DFT results

DFT-PBEsol run on Fe7Co (#225) (remark: doubtful) finished: near-Fermi-level density of states (DOS, window half-width ≈ 0.4 eV) = 1.523 states/eV per atom, spin polarization P close to the Fermi level = 3.77 %, Voigt–Reuss–Hill shear modulus = 120.1 GPa, Hill Young's modulus E_H = 306.5 GPa, C11 = 287.5 GPa, C12 = 198.5 GPa
DFT-PBEsol run on ZrGa2-type TiAl2, substitutional manganese on the titanium site (Mn_{Ti}), substitution level 1/12 finished: near-Fermi-level density of states (DOS, window half-width ≈ 0.4 eV) = 0.502 states/eV per atom, spin polarization P close to the Fermi level = 2.23 %, net spin magnetization integrated over the cell = 2.634 μ_B, largest on-site spin moment = 2.623 μ_B
DFT (LDA) run on MgLa2InN (P4/mmm), Cd substituting for Mg, 1 in 6 finished: near-Fermi-level density of states (DOS, window half-width ≈ 0.4 eV) = 0.490 states/eV per atom
HSE12s run on Fe3Sn (#194), substitutional zinc on the tin site (Zn_{Sn}), substitution level 1/6 finished: near-Fermi-level density of states (DOS, window half-width ≈ 0.4 eV) = 0.303 states/eV per atom, spin polarization P close to the Fermi level = -33.86 %
r2SCAN+SOC run on PtSi2 (#58) finished: near-Fermi-level density of states (DOS, window half-width ≈ 0.4 eV) = 0.303 states/eV per atom
DFT-r2SCAN run on MnVSb2O8 (#65) finished: near-Fermi-level density of states (DOS, window half-width ≈ 0.4 eV) = 0.241 states/eV per atom, spin polarization P close to the Fermi level = 99.08 %, largest on-site spin moment = 3.844 μ_B
DFT-HSE06 run on Cu6InO8Cl (#225) finished: near-Fermi-level density of states (DOS, window half-width ≈ 0.4 eV) = 0.371 states/eV per atom
MS0 run on TaNb2Ge2 (#127) finished: near-Fermi-level density of states (DOS, window half-width ≈ 0.4 eV) = 0.521 states/eV per atom
HSEsol run on Ti6CN (P-31c), neutral C vacancy, 48-atom cell (remark: doubtful: the average over energy may be far from the value at the Fermi level itself, and can even change the other way) finished: near-Fermi-level density of states (DOS, window half-width ≈ 0.4 eV) = 0.524 states/eV per atom
DFT (LDA) run on La3ZnO (Imma), neutral La vacancy (13-fold site), 30-atom cell (remark: doubtful: a label or description may not fit the structure that was computed) finished: near-Fermi-level density of states (DOS, window half-width ≈ 0.4 eV) = 0.767 states/eV per atom
HSE12 run on LaCoAl (#14) finished: near-Fermi-level density of states (DOS, window half-width ≈ 0.4 eV) = 0.388 states/eV per atom
DFT-PBEsol run on Ca2MgNi4Sb3 (#115) finished: near-Fermi-level density of states (DOS, window half-width ≈ 0.4 eV) = 0.574 states/eV per atom
optPBE-vdW run on Zr5GeSb3 (#193) finished: near-Fermi-level density of states (DOS, window half-width ≈ 0.4 eV) = 0.493 states/eV per atom
DFT-r2SCAN run on MnFe5Ni6 (#123) finished: near-Fermi-level density of states (DOS, window half-width ≈ 0.4 eV) = 0.637 states/eV per atom, spin polarization P close to the Fermi level = -54.97 %, largest on-site spin moment = 3.652 μ_B
DFT-r2SCAN run on Mg4Ag3Sn (R-3m), neutral Sn vacancy, 32-atom cell finished: near-Fermi-level density of states (DOS, window half-width ≈ 0.4 eV) = 0.288 states/eV per atom
DFT-PBEsol run on Pt4Pd3 (#71), neutral palladium vacancy defect (v_{Pd}) (next to 6 Pd and 6 Pt), 35 atoms/cell finished: near-Fermi-level density of states (DOS, window half-width ≈ 0.4 eV) = 1.560 states/eV per atom